Simulation summary

fluorinated α-Al₂O₃(0001) with 10.2×10¹⁴ F/cm², reaction AlBr* + F* + HBr(g) → AlBr2* + HF(g) at a top Al atom (originally bonded to 3 F and 3 O), 1.37 nm² cell of a rebuilt version of the surface by RPBE//r2SCAN+rVV10 (remark: not checked against measurements; the starting site has a lower form; the surface has many rebuilt forms, and lower ones may exist) => reaction energy of the ligand uptake step 0.46 eV
α-AlF₃ (011̄2) surface with one additional AlF₃ unit on it, reaction Al(NMe3)* + NMe3(g) → Al(NMe3)2* at the added Al atom (originally bonded to 5 F), surface area of 1.92 nm² per cell by r2SCAN+rVV10 (remark: not checked against measurements; a state may be metastable) => reaction energy of the ligand uptake step -1.09 eV